Calculated properties

Si0.5Ge0.5(100)-(2×1), with one H on each dimer atom, then modified (H replaced by F: 1.6 per nm²), recoil ejection of F from the surface, kick along the outward normal to the F atom, which has 1 F-Si bond to the surface and is outermost, 1.22 nm² cell at 0 K
functional: r²SCAN
length of the F-Si bond anchoring it to the surface prior to recoil: 1.62 Å
pre-kick Bader charge of the kicked F: -0.86 e

rearranged form of amorphous SiO2 with F, recoil ejection of F from the surface, kick along the outward normal to the F atom, which has 1 F-Si bond to the surface and is outermost, 1.45 nm² cell at 0 K
functional: r²SCAN
remark: a learned potential made the glass
length of the F-Si bond anchoring it to the surface prior to recoil: 1.57 Å
pre-kick Bader charge of the kicked F: -0.83 e
mean partial charge from Bader analysis on the silicon attached to it before momentum transfer: 3.25 e